Computed values

Within r2SCAN+rVV10, rhombohedral MgCd$_4$Te$_5$ (R3m) is found to have an electron mass (in the ab plane) of 0.12 m_e and an electron mass (along c) of 0.13 m_e. Within r2SCAN meta-GGA, SbB2O4F (P32) is found to have an electron mass (in the ab plane) of 3.2 m_e and an electron mass (along c) of 2.1 m_e. tetragonal Al$_4$CON$_2$ (I-42m) was studied in r2SCAN meta-GGA, where its electron mass (in the ab plane) equals 0.44 m_e and its electron mass (along c) equals 0.37 m_e. Within r2SCAN meta-GGA, Ba3Sc2MoO9 (P-3m1) is found to have an electron mass (in the ab plane) of 1.2 m_e and an electron mass (along c) of 1.8 m_e. Within r2SCAN+rVV10, triclinic C$_{28}$H$_{26}$N$_4$S$_4$ (P-1) is found to have an electron mass (at 14° from the normal to the bc plane) of 7.8 m_e and an electron mass (at 12° from b) of 28 m_e. Nb2Ir2InBi (I-42d) was studied in r2SCAN meta-GGA, where its electron mass (in the ab plane) equals 0.29 m_e and its electron mass (along c) equals 0.53 m_e. Within r2SCAN+rVV10, TlScGeBr6 (P312) is found to have an electron mass (in the ab plane) of 10 m_e and an electron mass (along c) of 4.3 m_e. orthorhombic Ba$_2$Fe$_6$O$_{11}$ (Pnnm) was studied in r2SCAN+U, where its electron mass (along a) equals 22 m_e.